Simulation summary

When CoNi3Si4 [R3] (+2% biaxial strain in the (11-20) plane) is calculated with MACE-MPA-0 (machine-learned potential), the strain energy is 8.269 meV/atom and the mean in-plane stress (negative in compression) is 5.861 GPa.

We ran r2SCAN-L on beta-BeO (-1% [100] uniaxial strain) and found that its CBM effective mass is 0.60 m0.

When HfTi5C4 [No. 156] is calculated with PET-OMat-S (machine-learned potential), the V/N is 12.9 Å³ per atom.

We ran OFR2 on GeTiO3 [No. 99] and found that its harmonic mean of the directional hole effective masses is 0.619 m0.